Simulation summary

At the hybrid DFT (HSE06) level, Ta5W4Ni (P4/mmm) shows a volume of 16.3 Å³ per atom.
At the EAM (force field) level, orthorhombic Ag2AuCu5 (Immm) shows a volume of 14.2 Å³ per atom.
According to DFT (r2SCAN), orthorhombic AgAlLiScSe4 (Aem2) has a volume of 25.4 Å³ per atom.
At the DFT (PBEsol) level, tetragonal CaCu4Mg2Sr (P4/mmm) (uniaxially strained by -1% along [100]) shows a volume of 19.2 Å³ per atom.